Within rev-vdW-DF2, the reaction CoCp(CO)2* → CoCp(CO)* + CO* on Si-terminated CoSi2(111) precovered with 6.1 I per nm² (periodic surface cell of 1.49 square nanometres) (remark: the layer rearranges into a higher form than its reference, and a lower one may exist; the search may have missed a lower arrangement of the layer) is found to have a Co-C distance in the transition state (breaking bond) of 2.89 Å, a magnitude of the transition state's imaginary frequency (rigid slab) of 77 cm-1, a net Bader charge on the adsorbate in the transition state of -1.54 e and a zero-point correction to the forward barrier of -0.02 eV.